Calculated properties

trigonal In₃NP₂ (P3m1), (112̄0)-oriented surface, 5.9 Å film by HSE06 hybrid DFT → electron affinity (EA) 4.24 eV
hexagonal InTe (P6₃/mmc), freestanding sheet, 2 layers by r2SCAN+rVV10 → electron affinity (EA) 3.99 eV
monoclinic LiNH₂O₃ (P2₁/c), freestanding sheet, 2 layers by HSE06@PBE → electron affinity (EA) 2.49 eV
SnCrTe3, sheet by DFT (PBE) → electron affinity (EA) 4.59 eV
tetragonal MgC₂ (I4/mmm), (001)-oriented surface, 5.6 Å film by HSE06@PBE → electron affinity (EA) 3.17 eV
BiSbSeTe2 (Pm), sheet, 2 layers by HSE06@PBE (remark: doubtful) → electron affinity (EA) 4.24 eV
monoclinic La₃LuO₆ (Cm), (010)-oriented surface, 5.8 Å film by r2SCAN+D3(BJ) (remark: doubtful: the cell's symmetry or starting geometry may have kept it from a lower structure) → electron affinity (EA) 1.01 eV
MgTe, slab cut parallel to the (110) plane, about 12 Å thick by PW91 → electron affinity (EA) 4.23 eV
rhombohedral CdHgSSe (R3m), (112̄0)-oriented surface, 8.5 Å film by MS2 → electron affinity (EA) 4.52 eV
tetragonal ordered ZnS₀.₂Se₀.₈ (I4̄m2), (100)-oriented surface, 4.0 Å film by DFT (PBEsol) → electron affinity (EA) 3.35 eV
zinc-blende GaSb (F-43m), (110) surface, 12.8 Å film by HSE06 hybrid DFT → electron affinity (EA) 3.76 eV; vs observed: electron affinity 4.06 eV (single crystal, (110) face, photoelectric threshold minus gap)
rhombohedral ordered AlP₀.₅As₀.₅ (R3m), (112̄0)-oriented surface, 9.9 Å film by DFT (PBEsol) → electron affinity (EA) 4.73 eV
monoclinic TiGeO₄ (P2₁/c), (001)-oriented surface, 9.8 Å film by optB88-vdW → electron affinity (EA) 5.00 eV
LiGaO2 (P41212), (001) surface, 8.0 Å film by DFT (PBEsol) → electron affinity (EA) 3.73 eV
tetragonal Cs₂CdF₄ (I4/mmm), (001)-oriented surface, 14.9 Å film by HSE06 hybrid DFT → electron affinity (EA) 1.07 eV
ZnTe, (110) film, about 9 Å thick by HSE06@PBE → electron affinity (EA) 3.20 eV
trigonal ordered Ga₀.₅Al₀.₅P (P3m1), (112̄0)-oriented surface, 7.6 Å film by DFT (PBE) → electron affinity (EA) 3.97 eV
Bi2Sb2SeTe5 (Cm), sheet, 1 layer by HSE06 hybrid DFT (remark: doubtful) → electron affinity (EA) 4.26 eV
rhombohedral ordered ZnS₀.₅Te₀.₅ (R3m), (112̄0)-oriented surface, 4.0 Å film by DFT (PBE) → electron affinity (EA) 3.02 eV
orthorhombic ordered W₀.₅Mo₀.₅S₂ (Pmma), freestanding sheet, 1 layer by TPSS → electron affinity (EA) 4.08 eV
YAP (YAlO₃), (100)-oriented surface, 10.7 Å film by PW91 → electron affinity (EA) 2.65 eV
tetragonal ZrOS (P4/nmm), (100)-oriented surface, 14.4 Å film by PBEsol0 → electron affinity (EA) 4.16 eV
LaCl₃, slab cut parallel to the (0001) plane, about 9 Å thick, with I for the outermost Cl by DFT (PBE) → electron affinity (EA) 3.88 eV
tetragonal WS₃ (P4/ncc), freestanding sheet, 3 layers by PBE+rVV10L → electron affinity (EA) 4.78 eV